AuAgNa₂Te₂ in #187 by MACE-MPA-0 (machine-learned potential) -> B0 30 GPa
HgCdTe₂ in #122 by r2SCAN -> B0 40 GPa
Mg4SnGeO8 in F-43m by PBEsol -> B0 158 GPa
MoTa₄C₄ in #87 by HSE06 -> B0 306 GPa
Ba₃SeO₆ in #148 by MACE-MPA-0+D3(BJ) (machine-learned potential) -> B0 95 GPa
CsPbSbBr6 in P312 by MACE-MPA-0 (machine-learned potential) -> B0 8 GPa
AlIrLa in #189 by SevenNet-0 (machine-learned potential) -> B0 107 GPa
Al₄PAs₃ in #25 by GFN1-xTB (tight binding) -> B0 68 GPa
Zn₇S₂Te₅ in #160 by PET-MAD-S 1.6 (machine-learned potential) -> B0 53 GPa
In₂YCsI₅Br in #1 by PBEsol -> B0 10 GPa
Sn₂Ag₂LaSr in #164 by PBEsol -> B0 51 GPa
TaTi2Mo3Al2 in C2 by PBEsol -> B0 184 GPa
NiZnSc₄Mg₄ in #65 by HSE06 -> B0 57 GPa
Li₂KPS₄ in #121 by SevenNet-0 (machine-learned potential) -> B0 22 GPa
WScBaNaO₆ in #216 by MACE-MPA-0 (machine-learned potential) -> B0 140 GPa
Mn₂MgNAs in #63 by r2SCAN (remark: doubtful: a missing or small moment may come from starting with too little spin, or none) -> B0 169 GPa